Simulation summary

formula  symmetry  system  functional  remark  result
a parallel bilayer of GaS with its upper layer shifted 5/12 of the cell's long diagonal from AbbA AbbA stacking  -  under a vertical pressure of 4 GPa, sites lettered from the bottom, anions in capitals, AbbA BccB is at 1/3  r2SCAN+rVV10  not checked against measurements  enthalpy (energy) relative to the AbbA BccB stacking 22.96 meV per unit cell; vertical separation between the closest atomic planes of neighboring layers 2.818 Å; potential step ΔV (upper minus lower vacuum) -19.6 mV
SiF3-Si(SiH3)2GeH3 as a SiGe cluster model, Si-Si bond oxidized by CH3CO3H(aq)  -  3 extra explicit H2O, [etchant] = 1 M, multistep oxidation pathway  LC-ωPBE-D3(BJ)/SMD//B3LYP-D4  this method missed its lab check  activation free energy at 25 °C (largest rise from the reactants or any earlier minimum) 59.0 kJ/mol; base-10 logarithm of the per-bond Eyring rate in s⁻¹ at 25 °C and an etchant concentration of 1 mol L⁻¹ 2.5
O vacancy near the interface of SiO2 on the (0001) and (000-1) faces of 4H-SiC  -  3.1 Å into the amorphous SiO2 from interface 1, the Si face, (0001), of 4H-SiC against SiO2, total charge 0, reaction: Si-Si + a free H atom → Si• + H-Si, or a bridge of H  HISS  one path at one site in one model; the reactants have a lower arrangement; not checked against measurements  energy barrier from the initial state to the transition state 1.16 eV; E_FS − E_IS -1.22 eV
SiFN(CH3)2 adsorbed on Si/Ti-terminated Ti5Si3(0001)  -  -  optB88-vdW//rev-vdW-DF2  the same calculation in rev-vdW-DF2 missed its lab check; the program warned about an electronic state  formation energy with gas-phase CH4, NH3, SiH4, HF and H2 molecules as reference -1.93 eV
bare WC(0001), ending in W  -  ordered monolayer of the phosphonic acid C4H11O3P (R-PO(OH)2 → RPO3H* + ½ H2, R = butyl), coverage 4.55 molecules nm⁻², 1 per surface cell  BEEF-vdW on rev-vdW-DF2 geometries  this kind of calculation missed its lab check; such changes were mostly too negative  change in work function after coating (Δφ) -2.81 eV
surface reaction AlH(CH3)Cl* → Al(CH3)Cl* + H* over η2-CuAl(001) (Al/Cu termination, b < c < a setting)  -  -  optB88-vdW//rev-vdW-DF2  the same calculation in rev-vdW-DF2 missed its lab check  reaction barrier measured from the adsorbed reactant 0.76 eV; E_TS − E(gas-phase reactant) -1.34 eV
reaction Si2H6* → 2 SiH3* on Si-terminated tetragonal MoSi2(112) precovered with 4.0 N(CH3)2 per nm²  -  1.24 nm² of surface per periodic cell  harmonic transition-state theory on optB88-vdW//rev-vdW-DF2  the same calculation in rev-vdW-DF2 missed its lab check on clean surfaces' barriers; the barrier may be too high, as the path starts above the reactants' lowest state  log10 of the rate constant of the forward reaction in s⁻¹ at 200 °C -5.3; log10 of the rate constant of the forward reaction in s⁻¹ at 300 °C -2.5; log10 of the rate constant of the forward reaction in s⁻¹ at 400 °C -0.5; common logarithm of the reaction probability per surface collision from the gas phase at 300 °C, layer blocking not included -14.0
decomposition of adsorbed CH2C(CH)CH to adsorbed CH2CCH and adsorbed CH on Al/Ru-terminated RuAl(110)  -  -  rev-vdW-DF2  -  d(C–C) at the saddle point for the bond being cleaved 2.07 Å; magnitude of the TS imaginary frequency with the slab atoms held fixed 235 1/cm; Q_ads^TS (Bader, net) -1.48 e; ΔZPE‡ (forward) -0.04 eV
O vacancy with added H near the amorphous Al2O3/amorphous SiO2 interface  -  z = 0.5 Å into amorphous SiO2, with z = 0 at interface 1  HISS  one site in one model; a metastable level in HSE06; the defect moves or rebonds away from this site; includes a wider rearrangement of the stack; the same calculation in HSE06 missed its lab check  (0/-1) charge transition level above the VBM of amorphous Al2O3 4.47 eV
α-Al2O3  #167  complex formed by a zinc dopant on an aluminum site and a zinc dopant on an aluminum site (ZnAl–ZnAl), charge 0, spin 1, about Ci symmetry, nucleus: Zn with 6 O at 1.91 to 2.16 Å, part of the defect, 1.98 Å from the atom with the most spin, mean of 2 alike  r2SCAN on HSE06 geometries  HSE06, which gave the structure, may spread the hole too far  Voronoi atomic spin population ρ 0.111 electrons
sphalerite (ZnS)  -  iridium dopant on a zinc site (IrZn)  DD-RSH-CAM  -  d_min(Ir–S), q = +2 2.23 Å; off-centre displacement of the Ir atom at charge +2 0.08 Å; d_min(Ir–S), q = +1 2.27 Å; off-centre displacement of the Ir atom at charge +1 0.01 Å; d_min(Ir–S), q = 0 2.36 Å; off-centre displacement of the Ir atom at charge 0 0.01 Å
missing O atom near the interface of amorphous La2O3 with amorphous HfO2  -  0.4 Å deep in the a-La2O3 layer measured from interface 2, bonded to 1 Hf and 3 La  r²SCAN  one site in one model; the defect moves or rebonds away from this site; a lower structure may be missing; the same calculation in HSE06 missed its lab check  (+2/+1) charge transition level above the VBM of amorphous La2O3 2.56 eV
In–O bond cleavage in In(OH)2(H2O)-OIn(OH)2(H2O) (a cluster model of In2O3) by aqueous NH2OH attacking through its O atom  -  extra explicit H2O: 3, etchant: 1 mol/L, path: alternative to lowest found, mechanism: metal binds incoming group first  PBE0-D3(BJ)/SMD//B3LYP-D4  this method missed its lab check; the metal has fewer neighbors than in many solids, so may react far more easily than its film; the metal may hold too few waters; ωB97M-V's barriers on metals are below measured ones; forms with a further bridge, which can be much lower, were left out  activation free energy at 25 °C (largest rise from the reactants or any earlier minimum) 51.6 kJ/mol
bixbyite In2O3  Ia-3  Mg on In's site next to Mg on In's site, charge 0, on the In site with 6 O at 2.13 to 2.23 Å  r²SCAN  such values missed their lab check  initial-state O 1s core-level shift (CLS, binding-energy scale) from pristine bulk for one atom in the shell 3.0 Å from the defect center, higher in value of the shell's 2 site classes -0.23 eV; O 1s initial-state CLS (binding-energy scale, perfect-crystal reference) of one atom at a distance of 3.1 Å from the defect centre 1.92 eV; O 1s initial-state CLS (binding-energy scale, perfect-crystal reference) of one atom at a distance of 3.5 Å from the defect centre -0.51 eV; O 1s initial-state CLS (binding-energy scale, perfect-crystal reference) of one atom at a distance of 3.8 Å from the defect centre -0.12 eV; O 1s initial-state CLS (binding-energy scale, perfect-crystal reference) of one atom at a distance of 5.7 Å from the defect centre 0.39 eV
amorphous InGaZnO4 of low density (5.53 g/cm³)  -  O atom (bonded to 2 In and 2 Ga; 2.81 Å from the defect) at an O vacancy holding two H (charge 0; as two H on metals; the missing O was bonded to 3 In and 1 Ga; nearest metals Ga at 1.9 Å, In at 2.3 Å, In at 2.4 Å, In at 2.8 Å and Zn at 3.3 Å)  r²SCAN  such values missed their lab check; a learned potential made the glass; includes a lasting rearrangement of the glass  electric quadrupole coupling constant C_Q of the O-17 nucleus 3.50 MHz; quadrupolar asymmetry 0.79
bilayer of WSiGeN4 (N-Ge-N-W-N-Si-N from the bottom) on WSiGeN4 (N-Si-N-W-N-Ge-N from the bottom) sliding from AbBcBbA BcCaCcB to AbBcBbA CaAbAaC stacking  -  atomic planes listed from the bottom, A/B/C for anions and a/b/c for cations  LDA  not checked against measurements; the LDA lacks long-range dispersion  binding energy per area between adjacent layers 10.08 meV/Å^2
wurtzite GaN  -  complex formed by a manganese dopant on a gallium site and a nitrogen vacancy defect (MnGa–VN), spin magnetic moments of 4 and 5 μB in charge states +1 and 0, respectively, metastable in charge state +1  HSE06 + one-dimensional multiphonon theory  other routes probably dominate; such values missed their lab check badly, and real capture can be far faster  direct nonradiative multiphonon electron capture cross section at T = 300 K, initial charge state +1 3.3e-22 cm²; direct nonradiative multiphonon electron capture cross section at T = 150 K, initial charge state +1 2.5e-23 cm²; direct nonradiative multiphonon electron capture cross section at T = 450 K, initial charge state +1 4.4e-21 cm²; electron capture coefficient C_n at 300 K by direct multiphonon capture, initial charge state +1 8.7e-15 cm³/s; thermal activation energy of σ_n near 300 K, electron capture at q = +1 0.15 eV
C on O's site with added H near the interface of amorphous Al2O3 on amorphous InGaZnO4  -  1.2 Å into the amorphous InGaZnO4 from interface 1  r²SCAN  one site in one model; includes a wider rearrangement of the stack; its depth differs with its charge; not checked against measurements  E_bind of H (isolated-atom reference, positive = stable against loss of the atom), same charge 0 with and without the atom 1.88 eV
rutile (TiO2)  -  rhodium dopant on a titanium site (RhTi), charge 0, spin 1/2, about C2h symmetry, nucleus: O with 3 Ti at 1.94 to 1.98 Å, 4.08 Å from the atom with the most spin, mean of 4 alike, the higher in isotropic coupling's size of 2 such  DD-PBE0 on HSE06 geometries  -  isotropic hyperfine interaction with the oxygen-17 nucleus -0.64 MHz; anisotropic ¹⁷O hyperfine coupling constant b (A∥ = a + 2b) -0.85 MHz; ¹⁷O NQCC 1.45 MHz; Voronoi atomic spin population ρ 0.004 electrons
C  #227  substitutional titanium atom (TiC), charge +1, spin 1/2, about C1 symmetry, nucleus: C with 4 C at 1.52 to 1.55 Å, 3.91 Å from the atom with the most spin  DD-PBE0 on HSE06 geometries  -  carbon-13 contact hyperfine coupling 3.89 MHz; dipolar ¹³C hyperfine coupling constant T (A∥ = a_iso + 2T) 2.77 MHz; Voronoi atomic spin population ρ 0.017 electrons
a Si vacancy near the interface of Al2O3 on Si(001)  -  4.6 Å into the Si from interface 2, the lower (001) face of Si against Al2O3, at a site bonded to 4 Si  HSE06  one site in one model; a nearby site is lower; a lower state of another sort isn't counted; not converged with the cell's size; this method missed its lab check  effective correlation energy U (negative for negative-U behavior), charge state -1 0.07 eV; effective correlation energy U (negative for negative-U behavior), charge state -2 0.62 eV
short-circuited VN(001)/KNbO3(001)/VN(001) heterostructure with KNbO3 in the tetragonal P4mm phase  -  16 cation planes thick, ending in NbO2 below and KO above, rock-salt VN strained to fit the film, started as one domain, polarized toward the top interface, polarity named as it started, at the interface that the polarization points toward  r2SCAN+rVV10  not checked against measurements; the film split into two opposed domains, so its polarization and field are only means  2D density of O(film)···V(electrode) close contacts 6.3 per nm²; minimum distance between O in the film and V in the electrode 1.69 Å; avg. contact length, film O to electrode V 1.69 Å; 2D density of K(film)···V(electrode) close contacts 31.7 per nm²; minimum distance between K in the film and V in the electrode 2.99 Å; avg. contact length, film K to electrode V 3.44 Å
fluorite CaF2  -  interstitial fluorine (F_i), M_tot = 1 μ_B at q = 0, M_tot = 0 μ_B at q = -1  HSE06  -  configuration coordinate displacement ΔQ for the 0/-1 transition 3.34 amu^½ Å; maximum atomic displacement between charge states 0 and -1 0.35 Å
alpha-quartz SiO2  P3221  Hf on Si's site next to Sn on Si's site, charge +1, spin 1/2, about C1 symmetry, nucleus: Sn with 4 O at 1.90 to 2.01 Å, part of the defect, 2.01 Å from the atom with the most spin  DD-PBE0 on HSE06 geometries  -  Voronoi atomic spin population ρ -0.008 electrons
atomic Cl on mixed-terminated (Al/Ni) NiAl(110) precovered with 7.5 CH3 species per nm²  -  0.94 nm² of surface per periodic cell  RPBE//rev-vdW-DF2  the same calculation in rev-vdW-DF2 missed its lab check on clean surfaces; the layer has a lower arrangement that the search missed  E_ad (negative = bound) -3.08 eV; shift in adsorption energy vs. the clean surface (positive if weaker) -0.31 eV
Ge(110), with one F on each top Ge atom  -  etch step (*Ge)GeF3 + Br2(g) → *GeBr + GeBrF3(g) (Br2 breaking the last Ge-Ge back bond; once the site has reacted with 2 F2), 1.36 nm² cell  ωB97M-V//r2SCAN+rVV10  not checked against measurements  E_rxn, isolated reactants to isolated products -2.07 eV
bixbyite Y2O3  -  interstitial carbon atom (C_i), at the global minimum of its migration energy profile  HSE06  a rival form or path lies close; not checked against measurements  charge-state -2 relaxation volume, Fermi level pinned to the valence band edge 12.5 Å3; relaxation volume ΔV_rel of the -2 charge state, Fermi energy at the conduction band edge 3.3 Å3
the product complex of the gas-phase ligand exchange MoO2I2 + TiCl4 → MoO2ClI + TiCl3I  -  singlet  ωB97X-D3(BJ)  -  Ti–I separation for the bond created by the reaction 2.86 Å; Mayer bond order of the new Ti–I bond made by the reaction 0.53
bare (111)-oriented Rh  -  band of the antisymmetric C-H stretch of CH3 bonded to two Rh (one mode per cell) at the reacting site after the step AlMe3 → AlMe2* + Me*, cell covering 1.0 square nanometres  rev-vdW-DF2  such values missed their lab check in r2SCAN+rVV10; the product may have lower forms  harmonic vibrational wavenumber ν̃ 2982 1/cm
clean GaAs(110)  -  etch step *GaCl2 + Cl2(g) → *GaCl2-Cl + Cl (on 1 As), where Cl is shared with Ga (Cl2 splitting its Cl-Cl bond; once the site has reacted with 2 Cl2), computational cell spanning 1.35 nm² in the surface plane  HSE06-D3(BJ)//r2SCAN+rVV10  not checked against measurements; a barrierless path may exist; a higher saddle may lie on the way; a lower path may exist; the molecule first splits at other atoms; the saddle covers only a later part of the step; the saddle covers only part of the step  reverse activation energy 0.11 eV
In-Ga-Zn oxide (amorphous, 2:3:1 metal atomic ratio)  -  O atom (neighbours Zn at 2.00 Å (which has 5 O), Zn at 2.02 Å (5 O), In at 2.14 Å (6 O), In at 2.21 Å (6 O)), defect-free quenched configuration #5, spectral broadening 1 eV, measured ZnO peak used as the energy calibration standard  r2SCAN with half a core hole  not checked against measurements; a learned potential made the glass  O K-edge absorption intensity at the top of peak 1 of 4 (as a cross section) 0.75 Mb; peak absorption cross section at the oxygen K edge (2nd peak out of 4) 1.07 Mb; σ_abs at the 3rd of 4 O K-edge peaks 0.78 Mb; photoabsorption cross-section σ at O K-edge peak 4 of 4 0.37 Mb
zincblende Si0.5Ge0.5  -  iron dopant on a silicon site (FeSi), an ordered alloy, charge -2, spin 2, about Td symmetry, nucleus: Ge with 4 Si at 2.39 to 2.40 Å, 6.06 Å from the atom with the most spin, mean of 12 alike  r2SCAN on HSE06 geometries  the isotropic part lacks core polarization  ⁷³Ge Fermi contact hyperfine interaction -0.99 MHz; anisotropic ⁷³Ge hyperfine coupling constant b (A∥ = a + 2b) -0.28 MHz